{"formula": "rhombohedral Ba4NpPu3O12", "sg": "R-3", "xc": "r²SCAN+U", "unsigned on-site spin magnetic moment (Np, w/ SOC) [Bohr magnetons]": 2.45, "unsigned on-site spin magnetic moment (Pu, w/ SOC) [Bohr magnetons]": 3.38, "net spin magnetisation including spin-orbit coupling [μB per formula unit]": 8.64}
{"formula": "triclinic PtInF6", "sg": "P-1", "xc": "r²SCAN", "unsigned on-site spin magnetic moment (Pt, w/ SOC) [Bohr magnetons]": 0.53}
{"formula": "double perovskite Sr2CaOsO6", "xc": "r²SCAN", "unsigned on-site spin magnetic moment (Os, w/ SOC) [Bohr magnetons]": 0.82}
{"formula": "monoclinic K2Li2NpS4", "sg": "C2/m", "xc": "r²SCAN", "unsigned on-site spin magnetic moment (Np, w/ SOC) [Bohr magnetons]": 2.78, "net spin magnetisation including spin-orbit coupling [μB per formula unit]": 2.86}
{"formula": "monoclinic Ca5PuS6", "sg": "C2/m", "xc": "r²SCAN", "unsigned on-site spin magnetic moment (Pu, w/ SOC) [Bohr magnetons]": 4.91, "net spin magnetisation including spin-orbit coupling [μB per formula unit]": 5.58}
{"formula": "trigonal Sc2CoAgSn2", "sg": "P3m1", "xc": "r²SCAN", "unsigned on-site spin magnetic moment (Co, w/ SOC) [Bohr magnetons]": 1.57}
{"formula": "monoclinic La3Ga4AmO12", "sg": "Pm", "xc": "r²SCAN", "unsigned on-site spin magnetic moment (Am, w/ SOC) [Bohr magnetons]": 5.29, "net spin magnetisation including spin-orbit coupling [μB per formula unit]": 5.83}
{"formula": "tetragonal MnAuZn6", "sg": "P4/mmm", "xc": "r²SCAN", "unsigned on-site spin magnetic moment (Mn, w/ SOC) [Bohr magnetons]": 3.58, "net spin magnetisation including spin-orbit coupling [μB per formula unit]": 3.50}